Relaxed structures from a DFT study of InSb (F-43m); in shear on (111) along [-1-12]

They can include metastable forms, forms that only their symmetry keeps from distorting, and reference structures, such as a clean host or a free molecule. Many lattices were held, and may come from another functional.

The crystal (InSb), relaxed in r2SCAN with its shear strain held at 1.4% and its other strains free:
{"group": "Cm", "cell": {"a": 8.044, "b": 4.631, "c": 4.609, "beta": 124.77}, "sites": [["In", "2a", 0.4996, 0.5, 0], ["Sb", "2a", 0.2504, 0, 0.75]]}

The crystal (InSb), relaxed in r2SCAN with its shear strain held at 3.5% and its other strains free:
{"group": "Cm", "cell": {"a": 8.068, "b": 4.616, "c": 4.569, "beta": 124.03}, "sites": [["In", "2a", 0.4992, 0.5, 0.0001], ["Sb", "2a", 0.2508, 0, 0.7499]]}

The crystal (InSb), relaxed in r2SCAN with its shear strain held at 7% and its other strains free:
{"group": "Cm", "cell": {"a": 8.089, "b": 4.596, "c": 4.503, "beta": 122.68}, "sites": [["In", "2a", 0.4984, 0.5, 0.0008], ["Sb", "2a", 0.2516, 0, 0.7492]]}

The crystal (InSb), relaxed in r2SCAN with its shear strain held at 10.5% and its other strains free:
{"group": "Cm", "cell": {"a": 8.1, "b": 4.579, "c": 4.44, "beta": 121.24}, "sites": [["In", "2a", 0.4976, 0.5, 0.002], ["Sb", "2a", 0.2524, 0, 0.748]]}

The crystal (InSb), relaxed in r2SCAN with its shear strain held at 14% and its other strains free:
{"group": "Cm", "cell": {"a": 8.095, "b": 4.565, "c": 4.38, "beta": 119.67}, "sites": [["In", "2a", 0.4966, 0.5, 0.0036], ["Sb", "2a", 0.2534, 0, 0.7464]]}

The crystal (InSb), relaxed in r2SCAN with its shear strain held at 17.5% and its other strains free:
{"group": "Cm", "cell": {"a": 8.075, "b": 4.555, "c": 4.325, "beta": 117.98}, "sites": [["In", "2a", 0.4956, 0.5, 0.0058], ["Sb", "2a", 0.2544, 0, 0.7442]]}

The crystal (InSb), relaxed in r2SCAN with its shear strain held at 21% and its other strains free:
{"group": "Cm", "cell": {"a": 8.043, "b": 4.55, "c": 4.272, "beta": 116.2}, "sites": [["In", "2a", 0.4941, 0.5, 0.0083], ["Sb", "2a", 0.2559, 0, 0.7417]]}

The crystal (InSb), relaxed in r2SCAN with its shear strain held at 24.5% and its other strains free:
{"group": "Cm", "cell": {"a": 8.004, "b": 4.546, "c": 4.223, "beta": 114.34}, "sites": [["In", "2a", 0.4925, 0.5, 0.0111], ["Sb", "2a", 0.2575, 0, 0.7389]]}

The crystal (InSb), relaxed in r2SCAN with its shear strain held at 31.5% and its other strains free:
{"group": "Cm", "cell": {"a": 7.922, "b": 4.553, "c": 4.123, "beta": 110.56}, "sites": [["In", "2a", 0.4879, 0.5, 0.0161], ["Sb", "2a", 0.2621, 0, 0.7339]]}

The crystal (InSb), relaxed in r2SCAN with its shear strain held at 35% and its other strains free:
{"group": "Cm", "cell": {"a": 7.882, "b": 4.565, "c": 4.058, "beta": 108.71}, "sites": [["In", "2a", 0.0153, 0, 0.9811], ["Sb", "2a", 0.2347, 0.5, 0.2689]]}

The crystal (InSb), relaxed in r2SCAN with its shear strain held at 28% and its other strains free:
{"group": "Cm", "cell": {"a": 7.961, "b": 4.548, "c": 4.174, "beta": 112.44}, "sites": [["In", "2a", 0.4904, 0.5, 0.0138], ["Sb", "2a", 0.2596, 0, 0.7362]]}

The crystal (InSb), relaxed in PBEsol with its shear strain held at 1.4% and its other strains free:
{"group": "Cm", "cell": {"a": 7.998, "b": 4.6, "c": 4.581, "beta": 124.78}, "sites": [["In", "2a", 0.4997, 0.5, 0], ["Sb", "2a", 0.2503, 0, 0.75]]}

The crystal (InSb), relaxed in PBEsol with its shear strain held at 3.5% and its other strains free:
{"group": "Cm", "cell": {"a": 8.014, "b": 4.588, "c": 4.541, "beta": 124.01}, "sites": [["In", "2a", 0.4992, 0.5, 0.0003], ["Sb", "2a", 0.2508, 0, 0.7497]]}

The crystal (InSb), relaxed in PBEsol with its shear strain held at 7% and its other strains free:
{"group": "Cm", "cell": {"a": 8.039, "b": 4.569, "c": 4.475, "beta": 122.68}, "sites": [["In", "2a", 0.4983, 0.5, 0.0008], ["Sb", "2a", 0.2517, 0, 0.7492]]}

The crystal (InSb), relaxed in PBEsol with its shear strain held at 10.5% and its other strains free:
{"group": "Cm", "cell": {"a": 8.047, "b": 4.552, "c": 4.411, "beta": 121.23}, "sites": [["In", "2a", 0.4974, 0.5, 0.0021], ["Sb", "2a", 0.2526, 0, 0.7479]]}

The crystal (InSb), relaxed in PBEsol with its shear strain held at 14% and its other strains free:
{"group": "Cm", "cell": {"a": 8.04, "b": 4.54, "c": 4.351, "beta": 119.66}, "sites": [["In", "2a", 0.4963, 0.5, 0.0038], ["Sb", "2a", 0.2537, 0, 0.7462]]}

The crystal (InSb), relaxed in PBEsol with its shear strain held at 17.5% and its other strains free:
{"group": "Cm", "cell": {"a": 8.018, "b": 4.533, "c": 4.292, "beta": 117.99}, "sites": [["In", "2a", 0.495, 0.5, 0.006], ["Sb", "2a", 0.255, 0, 0.744]]}

The crystal (InSb), relaxed in PBEsol with its shear strain held at 21% and its other strains free:
{"group": "Cm", "cell": {"a": 7.988, "b": 4.527, "c": 4.238, "beta": 116.22}, "sites": [["In", "2a", 0.4936, 0.5, 0.0087], ["Sb", "2a", 0.2564, 0, 0.7413]]}

The crystal (InSb), relaxed in PBEsol with its shear strain held at 24.5% and its other strains free:
{"group": "Cm", "cell": {"a": 7.948, "b": 4.526, "c": 4.184, "beta": 114.38}, "sites": [["In", "2a", 0.4918, 0.5, 0.0116], ["Sb", "2a", 0.2582, 0, 0.7384]]}

The crystal (InSb), relaxed in PBEsol with its shear strain held at 28% and its other strains free:
{"group": "Cm", "cell": {"a": 7.905, "b": 4.531, "c": 4.126, "beta": 112.53}, "sites": [["In", "2a", 0.4894, 0.5, 0.0144], ["Sb", "2a", 0.2606, 0, 0.7356]]}

The crystal (InSb), relaxed in PBEsol with its shear strain held at 31.5% and its other strains free:
{"group": "Cm", "cell": {"a": 7.858, "b": 4.541, "c": 4.057, "beta": 110.7}, "sites": [["In", "2a", 0.0136, 0, 0.9825], ["Sb", "2a", 0.2364, 0.5, 0.2675]]}

The crystal (InSb), relaxed in PBEsol with its shear strain held at 29.75% and its other strains free:
{"group": "Cm", "cell": {"a": 7.884, "b": 4.535, "c": 4.095, "beta": 111.62}, "sites": [["In", "2a", 0.4881, 0.5, 0.0158], ["Sb", "2a", 0.2619, 0, 0.7342]]}

The crystal (InSb), relaxed in PBEsol with its shear strain held at 26.71% and its other strains free:
{"group": "Cm", "cell": {"a": 7.92, "b": 4.528, "c": 4.147, "beta": 113.22}, "sites": [["In", "2a", 0.4904, 0.5, 0.0134], ["Sb", "2a", 0.2596, 0, 0.7366]]}

The crystal (InSb), relaxed in RPBE with its shear strain held at 1.4% and its other strains free:
{"group": "Cm", "cell": {"a": 8.239, "b": 4.741, "c": 4.721, "beta": 124.77}, "sites": [["In", "2a", 0.4998, 0.5, 0], ["Sb", "2a", 0.2502, 0, 0.75]]}

The crystal (InSb), relaxed in RPBE with its shear strain held at 3.5% and its other strains free:
{"group": "Cm", "cell": {"a": 8.261, "b": 4.725, "c": 4.681, "beta": 124.01}, "sites": [["In", "2a", 0.4994, 0.5, 0.0003], ["Sb", "2a", 0.2506, 0, 0.7497]]}

The crystal (InSb), relaxed in RPBE with its shear strain held at 7% and its other strains free:
{"group": "Cm", "cell": {"a": 8.284, "b": 4.71, "c": 4.611, "beta": 122.68}, "sites": [["In", "2a", 0.4984, 0.5, 0.0006], ["Sb", "2a", 0.2516, 0, 0.7494]]}

The crystal (InSb), relaxed in RPBE with its shear strain held at 10.5% and its other strains free:
{"group": "Cm", "cell": {"a": 8.291, "b": 4.695, "c": 4.546, "beta": 121.22}, "sites": [["In", "2a", 0.4977, 0.5, 0.0018], ["Sb", "2a", 0.2523, 0, 0.7482]]}

The crystal (InSb), relaxed in RPBE with its shear strain held at 14% and its other strains free:
{"group": "Cm", "cell": {"a": 8.285, "b": 4.684, "c": 4.484, "beta": 119.66}, "sites": [["In", "2a", 0.4966, 0.5, 0.0032], ["Sb", "2a", 0.2534, 0, 0.7468]]}

The crystal (InSb), relaxed in RPBE with its shear strain held at 17.5% and its other strains free:
{"group": "Cm", "cell": {"a": 8.269, "b": 4.677, "c": 4.427, "beta": 117.99}, "sites": [["In", "2a", 0.4953, 0.5, 0.0049], ["Sb", "2a", 0.2547, 0, 0.7451]]}

The crystal (InSb), relaxed in RPBE with its shear strain held at 21% and its other strains free:
{"group": "Cm", "cell": {"a": 8.241, "b": 4.672, "c": 4.372, "beta": 116.23}, "sites": [["In", "2a", 0.494, 0.5, 0.0072], ["Sb", "2a", 0.256, 0, 0.7428]]}

The crystal (InSb), relaxed in RPBE with its shear strain held at 24.5% and its other strains free:
{"group": "Cm", "cell": {"a": 8.207, "b": 4.669, "c": 4.321, "beta": 114.41}, "sites": [["In", "2a", 0.4925, 0.5, 0.0095], ["Sb", "2a", 0.2575, 0, 0.7405]]}

The crystal (InSb), relaxed in RPBE with its shear strain held at 31.5% and its other strains free:
{"group": "Cm", "cell": {"a": 8.134, "b": 4.686, "c": 4.212, "beta": 110.72}, "sites": [["In", "2a", 0.4874, 0.5, 0.0132], ["Sb", "2a", 0.2626, 0, 0.7368]]}

The crystal (InSb), relaxed in RPBE with its shear strain held at 28% and its other strains free:
{"group": "Cm", "cell": {"a": 8.168, "b": 4.677, "c": 4.266, "beta": 112.57}, "sites": [["In", "2a", 0.4901, 0.5, 0.0115], ["Sb", "2a", 0.2599, 0, 0.7385]]}
